Computed values

Within ωB97M-V//ωB97X-D3(BJ), the gas-phase dissociative electron attachment e⁻ + CFBrI2 → CFI2 + Br⁻ (remark: not checked against measurements) is found to have a 0 K thermochemical threshold energy of -0.80 eV. Within r²SCAN+rVV10, Ag-doped monoclinic ZrO2 (P21/c) with Ag on 6.25% of cation sites and charge-compensating vacancies on 4.69% of O sites (fully relaxed, single Zr30Ag2O61 SQS) is found to have a mean static relative permittivity at constant strain of 19.0, a smallest principal static relative permittivity, strain-clamped of 16.2, an intermediate principal static κ at fixed strain of 20.0 and a maximum principal static dielectric constant, strain-clamped of 20.9. Within ωB97X-D3(BJ), gaseous MoCpH(CO)3 (name: tricarbonyl(cyclopentadienyl)hydridomolybdenum) is found to have a Hirshfeld partial charge on molybdenum of 0.30 e, a Hirshfeld charge on the Cp ligand of 0.01 e, a Hirshfeld charge on the terminal H atom bonded to the central Mo of -0.06 e, an algebraically smallest Hirshfeld charge of an individual carbon monoxide ligand of -0.09 e and a highest Hirshfeld charge on any carbonyl ligand of -0.08 e. the reaction MoH2Cp2* + H* → MoH2(Cp)* + CpH* on Si-terminated tetragonal MoSi2(112) was studied in r²SCAN+rVV10//rev-vdW-DF2 (remark: this method puts whole depositions too far uphill), where its energy change of the surface reaction, each species adsorbed on its own equals -1.71 eV. A C atom (in C10H14InO4; bonded to H and 2 C; one of 2 alike) of the adsorbed product of the step O-H* + In(acac)3 → O-In(acac)2* + Hacac on amorphous InGaZnO4 with 6.9 OH groups/nm² (at a coverage of 0.86/nm²) was studied in PBEsol ΔSCF on r²SCAN+rVV10 geometries (remark: not checked against measurements; one small patch, and a learned potential made the glass; the surface is metastable, as it has a lower form; the product may have lower forms), where its core-level C 1s binding-energy shift (relative to C bonded to H and 2 C in gaseous In(acac)3) equals -0.65 eV. An O atom (bonded to 1 In and 3 Zn; 3.30 Å from the defect) at an O vacancy (charge 0; the missing O was bonded to 1 In and 3 Zn; nearest metals Zn at 1.7 Å, In at 1.9 Å, Zn at 2.1 Å, Zn at 2.4 Å and Zn at 3.2 Å) in a-InZnO (In:Zn = 1:3) was studied in HSE06 on r²SCAN geometries (remark: such values missed their lab check; a learned potential made the glass; it may ionize in a larger cell), where its electric quadrupole coupling constant C_Q of the O-17 nucleus equals -2.49 MHz. Within scalar-relativistic r²SCAN, an isolated pair of neutral Ar and Co atoms (lowest electronic state found, classical scattering by the repulsive part of the potential, Ar striking Co at rest, by laboratory energy) (remark: not checked against measurements) is found to have a nuclear stopping cross-section ε_n at an incident energy of 168 eV of 246 eV Å², a nuclear stopping cross-section ε_n at an incident energy of 503 eV of 435 eV Å², a nuclear stopping cross-section ε_n at an incident energy of 1678 eV of 774 eV Å² and a nuclear stopping cross-section ε_n at an incident energy of 5034 eV of 1100 eV Å². Within PBEsol ΔSCF on r²SCAN+rVV10 geometries, a surface Hf atom (bonded to 6 O, and to F of the adsorbate; 1.6 Å below the adsorbate-free surface's top heavy atom) beside reacted CF2 (split into CHF (with H from the slab, on O) and F (on Hf)) on hydroxylated monoclinic HfO2 (-111) facet with 2.3 terminal OH and 2.3 μ-OH groups per nm² (at a coverage of 0.76/nm²) (remark: its lab check passed, but had no case like this; its calibration, in a metal, may not carry over; other products may be lower; less sure for a transition metal in a compound) is found to have a Hf 4f7/2 core-electron binding energy (CEBE) from the adsorbate-free substrate's vacuum level on a scale anchored to one measured line of 21.18 eV. The reaction O-H* + Si2H6 → O-SiH2(SiH3)* + H2 on amorphous Al2O3 with 7.2 OH/nm² (1.11 nm² supercell, gas pressure 10 Pa) was studied in transition-state theory on HSE06-D3(BJ)//r²SCAN+rVV10 (remark: r2SCAN+rVV10 missed its lab check on sticking probabilities; includes a surface proton's move; one patch of a glass that a learned potential made; the slab has a lower form; with estimated vibrations), where its base-10 logarithm of the unimolecular rate constant from the adsorbed state in s⁻¹ at 250 °C equals 1.3. a bilayer of α-In2Se3-type In2S3 (fourfold side down) on α-In2Se3-type In2S3 (fourfold side up) midway between AcBbA BcCaB and AcBbA CaAbC stacking (sites lettered from the bottom, anions in capitals) was studied in LDA (remark: not checked against measurements; a layer's own planes slip at some shifts, so it may keep its form only by symmetry), where its ΔE relative to AcBbA BcCaB stacking equals 20.57 meV per unit cell and its vertical separation between the closest atomic planes of neighboring layers equals 2.975 Å. The reaction AlCl3(g) → AlCl2* + Cl* (dissociative adsorption; AlCl2 goes to the Ga atom and Cl to the N atom) at two bonded surface atoms (bare Ga and bare N) on clean GaN(10-10) (1.32 nm² cell) was studied in r²SCAN+rVV10, where its d(Al-Ga) of the new bond, product equals 2.39 Å and its d(Cl-N) of the new bond, product equals 1.84 Å. Within LAK on r²SCAN geometries, a Zn atom (bonded to 4 O; 3.70 Å from the defect) at interstitial H (charge +1; as a hydroxyl; nearest metals Ga at 2.3 Å, Zn at 2.7 Å, In at 2.7 Å, Ga at 2.9 Å and In at 2.9 Å) in amorphous phase of In-Ga-Zn-O with 1:3:2 cation stoichiometry (remark: such values missed their lab check; a learned potential made the glass; the sign means little, as η is near 1) is found to have a C_Q (e²qQ/h) of ⁶⁷Zn of 22.4 MHz. Within r²SCAN+rVV10, the etch step *Mg + *OH + HF(g) → *Mg-F + H2O(g) (HF turning OH into H2O; once the site has reacted with 1 HF) on pristine MgO(100) (1.41 nm² surface cell) is found to have a highest occupied level of the slab relative to the vacuum level before reaction of -5.99 eV, an energy of the lowest unoccupied state of the initial slab, referenced to vacuum of -1.85 eV, an E_HOMO − E_vac of the slab (after the step, any gaseous product desorbed) of -5.84 eV and an E_LUMO of the reacted slab (E_vac = 0, any gas product removed) of -1.75 eV. Within CCSD(T)//ωB97X-D3(BJ), the removal of one oxygen atom from an isolated IrOBr4 molecule to leave IrBr4 (remark: not checked against measurements; some of this molecule's thresholds have a large triples correction; a ground state's spin is unsure) is found to have a bond cleavage energy at 0 K of 3.17 eV. Within HSE06 on r²SCAN geometries, a Zn atom (neighbours O at 1.88, 1.90, 2.03 and 2.07 Å; nearest metal Zn at 2.86 Å; 2.54 Å from the defect) at an O vacancy (charge +1; the missing O was bonded to 2 Ga and 2 Zn; nearest metals Ga at 1.8 Å, Zn at 2.1 Å, Ga at 2.4 Å, Zn at 2.5 Å and Ga at 3.4 Å) in a-GaZnO (Ga:Zn = 2:1) (remark: a learned potential made the glass; this form is never the stable one in HSE06) is found to have an integrated s spin density within the atom's PAW sphere of -0.002 electrons, a p spin population ρ_p inside the atom's PAW sphere of -0.001 electrons and a n_d↑ − n_d↓ in the atom's PAW sphere of 0.004 electrons. Within ωB97X-D3(BJ), the transition state of the gas-phase protolysis TaBr5 + CH3OH → Ta(CH3O)Br4 + HBr (singlet path) is found to have an imag. freq. (abs. value) of 701 cm⁻¹ and a Hirshfeld charge of the first reactant fragment of -0.04 e. tetragonal Hf0.5Zr0.5O2 (P42/nmc) whose O sites are 3.12% vacant, uncompensated (ε_xx = ε_yy = 0% referred to the polar phase's (111) plane, this phase's own lowest-energy orientation, one SQS realization, Hf16Zr16O62) was studied in r²SCAN+rVV10 (remark: not checked against measurements), where its smallest pseudocubic lattice constant equals 5.057 Å, its middle pseudocubic lattice parameter equals 5.057 Å and its length of the longest pseudocubic cell edge equals 5.186 Å. The reaction SiH2Cl* + H* → SiH2* + HCl(g) (elimination from an adsorbed fragment; the group's Cl leaves with the other site's H, and its Si atom bonds to that site) at an atom of a step's edge and a top atom bonded to it (C-SiH2Cl and Si-H) on stepped 4H-SiC(0001) surface with bilayer steps, H-terminated except at the reaction site (2.62 nm² surface cell) was studied in RPBE//r²SCAN+rVV10 (remark: not checked against measurements), where its ΔE_des of the gaseous product equals 0.02 eV. Within r2SCAN, an H atom (neighbours Zn at 1.70 Å (which has 3 O), In at 1.81 Å (5 O), In at 2.44 Å (5 O); nearest O at 2.39 and 2.44 Å) at interstitial H (charge -1; as H on metal; nearest metals Zn at 1.7 Å, In at 1.8 Å, In at 2.4 Å, In at 3.1 Å and Zn at 3.6 Å) in amorphous In-Ga-Zn oxide (In:Ga:Zn = 2:1:2) (remark: such values missed their lab check, which had only other elements; a learned potential made the glass; usually not the lowest form at this charge) is found to have a ²H quadrupole coupling constant C_Q of 0.061 MHz and an asymmetry η_Q of the quadrupole coupling tensor of 0.50. the gas-phase reaction MoOF4 + SiCl(OSiH3)3 → Mo(OSi(OSiH3)3)ClF4 (second reactant: a molecular model of a chloride; surface modeled: silica) was studied in PW6B95-D3(BJ)//ωB97X-D3(BJ) (remark: not checked against measurements), where its reaction enthalpy ΔH_r (298 K) equals -2.0 kJ mol⁻¹. Within r2SCAN, molybdenum on the lead site (Mo_Pb) in Pb2ZrTiO6 (space group R3m) (substitutional site 3a, coordination number 9 with O ligands, mean bond length at the site 2.77 Å) is found to have a nearest-neighbor Mo-O distance (charge state -3) of 2.16 Å, a distance of the Mo atom from the lattice site, charge -3 of 1.44 Å, a nearest-neighbor Mo-O distance (charge state -4) of 2.14 Å and a distance of the Mo atom from the lattice site, charge -4 of 1.45 Å. An O atom (bonded to 2 In and 2 Zn at 1.93 to 2.24 Å) in amorphous phase of In-Ga-Zn-O with 5:1:6 cation stoichiometry (defect-free quenched configuration #2) was studied in HSE06 on r²SCAN geometries (remark: such values missed their lab check; a learned potential made the glass; the sign means little, as η is near 1), where its electric quadrupole coupling constant C_Q of the O-17 nucleus equals 2.26 MHz. Within HSE06 (partly with r²SCAN force constants) + T-matrix and Boltzmann transport, arsenic on the boron site (As_B) in c-BP (1E20 defects/cc, defect charge +2, free-carrier scattering off) (remark: the same calculation in r2SCAN missed its lab check on dopants that give free carriers; from a small supercell, whose images affect the defect strongly) is found to have a lattice thermal conductivity at room temperature with a boundary scattering length of 20 nm of 27.7 W/(m K), a lattice thermal conductivity at room temperature with a boundary scattering length of 100 nm of 61.7 W/(m K) and a lattice thermal conductivity at room temperature with a boundary scattering length of 1000 nm of 104 W/(m K). Within B2GP-PLYP-D3(BJ)//ωB97X-D3(BJ), the gas-phase electron-impact dissociative ionization e + GeCl2(C2H4) → GeCl2⁺ + C2H4 + 2e (remark: not checked against measurements) is found to have a 0 K thermochemical threshold energy of 10.37 eV.